First-principles data

| Crystal | Space group | System | Method | Remark | Result | expt. |
|---|---|---|---|---|---|---|
| (010)-oriented FeTeS surface | Pmn2₁ | 9.6 Å film | PBEsol | doubtful | mean distance to the nearest neighbour 2.268 Å; distance between the film's outermost nuclei 9.570 Å; shortest distance between two atoms 2.161 Å | - |
| (001)-oriented m-zirconium(IV) oxide surface | - | 5.3 Å film | PBE | - | surface energy 1.0 J/m² | ZrO2 (monoclinic, P21/c): mean surface energy = 1.9 J/m² (surface enthalpy, derived from calorimetric data) |
| Si2Ge5C | P-42m | - | GFN1-xTB (tight binding) | - | calculated band gap 0.0 eV | - |
| NaO2 | Pnnm | (010) surface, 8.3 Å film | PBEsol | - | surface energy 0.4 J/m² | - |
| Al₂Ga₂GeO₈ | C2/m | substitutional N impurity at the O site (NO) (next to 2 Al), 1 in 16 | HSE06@PBE | - | calculated gap between filled and empty levels 3.236 eV; net spin moment of the cell 1 μB; largest spin moment on one atom 0.290 μB | - |
| β-caesium chloride | - | - | PBEsol | - | lattice constant a 6.900 Å; density 3.404 g/cm³; mean distance to the nearest neighbour 3.450 Å; shortest distance between two atoms 3.450 Å | a = 7.1 Å (rock-salt, high-temperature phase, above 445 C), density = 3.23 g/cm³ (halite type, high-temperature phase) |
| Li3Ag2F5 | Immm | - | PET-MAD-S 1.6 (machine-learned potential) | - | volume 11 Å³ per atom | - |
| delafossite copper aluminum dioxide | R3̄m | substitutional Si impurity at the Al site (SiAl), 1 in 7 | PBEsol+D3(BJ) | doubtful: it includes the strain energy of another functional's geometry | substitution energy 2.6 eV | - |
| (110)-oriented CdMgS₂ surface | P4/mmm | 15.9 Å film | HSE06@PBE | - | calculated smallest direct gap 2.198 eV | - |
| Nb₂PdS₆ | - | neutral S vacancy (VS) (site 2 of 3) in a sheet, 27-atom cell | r2SCAN | - | work function 5.7 eV | - |
| (112̄0)-oriented HfTiCN surface | R3̄m | 7.8 Å film | PBEsol | - | surface energy 3.4 J/m² | - |
| WMoZn₆N₈ | Pm | - | r2SCAN | - | mean electron mass 1.49 electron masses | - |